DFT-r2SCAN predicts that hexagonal MgTiTe2 in #194 (keeping the MgZrTe2 lattice) has a B0 of 51 GPa. DFT-r2SCAN gives Ni5Ag2Sb in I4/mmm a B0 of 164 GPa. DFT-PBEsol gives rhombohedral Sc4AgCu2Zn in #166 a B0 of 93 GPa. DFT-r2SCAN predicts that tetragonal TiNbN in #129 has a B0 of 229 GPa. DFT-r2SCAN gives SrGeSb2O8 in C2/m a B0 of 57 GPa. MACE-MPA-0 (machine-learned potential) predicts that tetragonal RuGe2 in #123 has a B0 of 147 GPa. SevenNet-l3i5 (machine-learned potential) gives tetragonal Y2MnPd4As3 in #115 a B0 of 100 GPa. PET-OMat-S (machine-learned potential) predicts that hexagonal SrAuAs in #194 has a B0 of 56 GPa.